DFT results

An O atom (bonded to 2 Hf at 2.03 to 2.29 Å and 1 Zr at 2.07 Å; 4.4 Å into the orthorhombic Hf0.5Zr0.5O2 from the electrode's outer plane that the polarization points away from) in a stack of o-phase Hf0.5Zr0.5O2 with W(001) top and bottom electrodes was studied in r²SCAN ΔSCF (remark: atoms' shifts narrowly missed their lab check; one small model of the interface; the shift's zero is unsure by a few tenths of an eV), where its O 1s core-level shift relative to the mean binding energy in orthorhombic Hf0.5Zr0.5O2 3 to 5.5 Å from the metal equals -0.30 eV.
the gas-phase ion-pair formation e⁻ + Y(OH)3 → Y(OH)2⁺ + OH⁻ + e⁻ was studied in B2GP-PLYP-D3(BJ)//ωB97X-D3(BJ) (remark: not checked against measurements), where its thermochemical threshold E_th(0 K) equals 9.22 eV.
Within PW6B95-D3(BJ)//ωB97X-D3(BJ), a gas-phase ligand-exchange intermediate (reactants BBr3 + AlH3, products BHBr2 + AlH2Br) (singlet, with both the old and the new bonds) (remark: not checked against measurements) is found to have an enthalpy at 298 K with respect to the infinitely separated reactants of -116.8 kJ/mol.
Within r²SCAN+rVV10, the band of the rock of CH3 bonded to N (the 3rd highest in wavenumber of 3 such; 2 modes per cell) at the reacting site after the step O-H* + SiMe2(NMe2)2 → O-SiMe2(NMe2)* + HNMe2 on hydroxylated α-Al2O3(0001) surface with 15.3 bridging OH groups per nm² (1.4 nm² cell) (remark: such values missed their lab check in r2SCAN+rVV10; the product may have lower forms) is found to have a harmonic vibrational frequency of the band's lowest mode of 1085 cm⁻¹ and a maximum harmonic wavenumber among the band's modes of 1113 cm⁻¹.
Within DFT-r2SCAN, a Zn atom (neighbours O at 1.95, 2.00, 2.00 and 2.02 Å; nearest metal In at 3.08 Å) in amorphous indium gallium zinc oxide with an atomic ratio of In:Ga:Zn = 2:1:2 (defect-free, quenched sample 3) (remark: not checked against measurements; a learned potential made the glass) is found to have a Zn 1s binding energy shift without final-state effects, relative to the Zn average in the defect-free film of 0.25 eV.
Within DFT-HSE06, a vacancy of Si next to interstitial H in alpha-quartz SiO2 in P3221 (charge 0, spin 1/2, about C1 symmetry, nucleus: O with 1 O at 1.33 Å and 1 Si at 1.71 Å, part of the defect, 1.33 Å from the atom with the most spin) is found to have an integrated p spin density inside the atomic PAW sphere of 0.207 electrons.
AlFI2* on Al/Ni-terminated NiAl(110) was studied in r²SCAN+rVV10//rev-vdW-DF2 (remark: the same calculation in rev-vdW-DF2 missed its lab check on binding energies; a bond is so stretched that an adsorbate may be little more than its pieces; some starts fell apart, so it may be short-lived), where its adsorption free energy in the harmonic approximation at 200 °C and 10 Pa equals -1.16 eV, its adsorption free energy in the harmonic approximation at 300 °C and 10 Pa equals -0.89 eV and its adsorption free energy in the harmonic approximation at 400 °C and 10 Pa equals -0.62 eV.
Within rev-vdW-DF2, SiBr2CH3* on Si-terminated C54-TiSi2(111) (remark: this method missed its lab check) is found to have a formation energy ΔE_f with respect to gaseous CH4, SiH4, HBr and H2 of -2.30 eV.
Within HSE06 on r²SCAN+rVV10 geometries, antipolar orthorhombic HfO2 (Pbca) with 3.12 cat.% Y, 3.12 cat.% Gd and charge-compensating oxygen vacancies (1.56% of O sites) (stress-free, one quasi-random Hf30YGdO63 cell) (remark: not checked against measurements; 4f levels left out) is found to have an E_HOMO − E_HOMO(polar Pca2_1 phase), anion-aligned of -0.09 eV and a CBM relative to the polar Pca21 phase's CBM, anion-aligned of 0.04 eV.
The reaction CH3* + H* → CH4(g) (recombinative desorption) at the two atoms of one dimer (Si-CH3 and Si-H) on otherwise Cl-covered Si(001)-2×1 (2.36 nm² cell) was studied in HSE06-D3(BJ)//r²SCAN+rVV10 with a CCSD(T) cluster correction (remark: not checked against measurements; the reference surface relaxed to a lower form), where its reaction energy to the separated products equals 2.14 eV, its reaction energy (to the adsorbed products, before desorption) equals 1.94 eV and its gaseous product desorption energy equals 0.20 eV.
Within HSE06 on r²SCAN+rVV10 geometries, a slab model of the orthorhombic Pca21 Hf0.5Zr0.5O2 (101) surface (free-standing, 8 cation layers) (polar axis c, Hf and Zr in alternate planes, at -1.5% biaxial strain, bare, faces named by its polarization as cut) (remark: not checked against measurements; the film left that phase as it relaxed, and what it became depends on the search) is found to have a (E_slab − N·E_bulk)/(2A), with E_bulk at the same strain as the slab of 1.773 J/m^2, an energy with respect to strain-free monoclinic bulk (P21/c) of 579.2 meV per cation and a vacuum level on the side the polarization points toward minus that on the opposite side of 0.20 eV.
Within DFT-r2SCAN, Cl on P's site in zinc-blende AlP in F-43m (charge +2) is found to have an onsite force constant Φ_ii of the chlorine atom along any direction of 2.4 eV/Å².
Within a collision-limit estimate on ωB97M-V//PBE0-D3(BJ), the gas-phase reaction Al(EtCp)3 → Al(EtCp)2 + EtCp (remark: not checked against measurements) is found to have a log10 of the upper limit to the high-pressure-limit rate constant (s⁻¹) at 200 °C of -9.3, a log10 of the upper limit to the high-pressure-limit rate constant (s⁻¹) at 300 °C of -4.0 and a log10 of the upper limit to the high-pressure-limit rate constant (s⁻¹) at 400 °C of -0.2.
polar orthorhombic (Pca21) Hf0.5Zr0.5O2 with Gd on 6.25% of the cation sites and compensating vacancies on 1.56% of the O sites ((111) film at 0% biaxial strain, one quasi-random Hf15Zr15Gd2O63 cell, lowest unconstrained path found for polarization reversal in 32 formula units) was studied in HSE06 on r²SCAN+rVV10 geometries (remark: 4f levels left out), where its computed band gap E_g (at the transition state) equals 5.29 eV.
wurtzite ZnO co-doped with Li (25% of cation sites) and Ga (25% of cation sites) (stress-free, one quasi-random Zn24Li12Ga12O48 cell) was studied in DFT-PBEsol (remark: not checked against measurements), where its electromechanical coupling coefficient k_t² equals 8.8 %.
H_i near the interface of nitrided SiO2 with polar-face 4H-SiC (4.9 Å into the 4H-SiC from interface 1, the Si face, (0001), of 4H-SiC against nitrided SiO2, bonded to 1 C + 1 Si at charge +1, bonded to 2 Si at charge -1) was studied in HISS (remark: one site in one model; its depth differs with its charge; the same calculation in HSE06 missed its lab check), where its spacing of the (q/q−1) and (q+1/q) charge transition levels, U_eff = ε(q/q−1) − ε(q+1/q), at q = 0 equals -1.72 eV.
Within ωB97M(2) with measured sublimation enthalpies and rev-vdW-DF2's formation energy of the solid, the reaction Ti(C6H6)2(g) + 3/2 [AlCl3]2(g) + 9/2 H2(g) → Al3Ti(s) + 2 C6H6(g) + 9 HCl(g) (remark: the same calculation in ωB97M-V missed its lab check) is found to have a ΔH_rxn(298 K) of 9.70 eV.
Within r²SCAN+rVV10, Mo-substituted orthorhombic Pca2_1 ZrO2 (Mo on 6.25% of cation sites) compensated by vacancies on 3.12% of cation sites (stress-free, one quasi-random Zr29Mo2O64 cell) (remark: not checked against measurements) is found to have a lattice constant a of 5.281 Å, a cell length b of 5.038 Å and a c lattice parameter of 5.069 Å.
Within r²SCAN+rVV10, the band of the bend of GeH bonded to three Ge (the lower in wavenumber of 2 such; one mode per cell) at the reacting site after the step O-H* + Hf(NMe2)4 → O-Hf(NMe2)3* + HNMe2 on Ge(100)-2×1 saturated with one OH and one H per dimer (OH groups aligned on one side of the row) (1.3 nm² cell) (remark: not checked against measurements; this method's intensities are noisy on Si and Ge, and weak ones by twofold or more; the product may have lower forms) is found to have an IR intensity per cell from the dynamic dipole normal to the surface of 0.7 km/mol.
gaseous 1,3,5-C6H3F3 (name: 1,3,5-trifluorobenzene) was studied in binary-encounter-Bethe (BEB) theory on Hartree-Fock orbitals with an ωB97M-V threshold, where its maximum total electron-impact ionization cross section equals 12.8 Å².
an M-phase (P21/c) HfO2 (-111) film with 6 layers of metal ions and vacuum on both sides (bare, doped with 1 Be for Hf and 1 O vacancy per 44 Å² cell, dopants in the outermost cation layer) was studied in r²SCAN on r²SCAN+rVV10 geometries (remark: the same calculation in r2SCAN+rVV10 missed its lab check), where its segregation energy from the film's middle (negative if favorable) equals -2.101 eV per Be.
Within DFT-r2SCAN, an O atom (bonded to 1 Ga and 2 Zn; to 2 Ga and 1 Zn without the defect; 3.40 Å from the defect) at an O vacancy (charge +2; the missing O was bonded to 1 Ga and 3 Zn; nearest metals Ga at 2.1 Å, Zn at 2.2 Å, Zn at 2.2 Å, Zn at 2.2 Å and Ga at 3.0 Å) in amorphous Ga-Zn mixed oxide with a molar Ga-to-Zn ratio of 1:1 (remark: not checked against measurements; a learned potential made the glass; includes a lasting rearrangement of the glass; without the cell's charged background, about 0.2 eV higher per unit of positive charge; with the core hole its sign may differ) is found to have an O 1s binding energy shift without final-state effects, relative to the O average in the defect-free film of -0.12 eV and a defect-induced initial-state shift in the O 1s binding energy of the same atom of -0.54 eV.
The reaction Mg-O + H2O → Mg-OH + H-O of one molecule with one Mg-O bond in MgSiO3 (amorphous) (lowest found in a search over such bonds) was studied in PBE0-D3(BJ) on r²SCAN+rVV10 geometries (remark: barely checked against measurements; a learned potential made the glass; probably about 0.2 eV too low, to judge by coupled cluster on molecules; the search is unsure in glasses with a metal; the molecule may have easier ways to react; the attacked bond doesn't fully break), where its energy of the transition state with respect to the separated reactants (free molecule and glass) equals -0.75 eV.
Within ωB97M-V/SMD//B3LYP-D4 with no outer waters, the aqueous conversion of [ZrF(OH)(H2O)6]²⁺ (dodecahedral, singlet) to [ZrF(OH)(H2O)4]²⁺ (octahedral, singlet) (balanced by liquid water) (remark: not checked against measurements) is found to have a standard Gibbs energy change at 25 °C of 5.2 kJ/mol.